| formula | space group | system | method | result |
|---|---|---|---|---|
| Au6CuInSn8 | P-3m1 | Al substituting for Sn (site 2 of 4), 1 in 24 | DFT-r2SCAN | lattice constant a 4.250 Å; lattice constant c 23.88 Å; mean distance from the doped site to its 6 nearest neighbours 2.722 Å; change in volume per atom -0.838 % |
| monoclinic Pt₂CuS₄ | No. 10 | - | DFT-r2SCAN | lattice constant a 6.237 Å; lattice constant b 6.924 Å; lattice constant c 6.457 Å |
| AgCu19 | P-1 | - | DFT-r2SCAN | lattice constant a 4.411 Å; lattice constant b 5.712 Å; lattice constant c 9.885 Å |
| rhombohedral Nb₂Mn₃Pt | No. 166 | gold dopant on a platinum site, 1 out of 4 | DFT-r2SCAN | lattice constant a 4.741 Å; lattice constant c 12.84 Å; mean distance from the doped site to its 12 nearest neighbours 2.692 Å; change in volume per atom 0.508 % |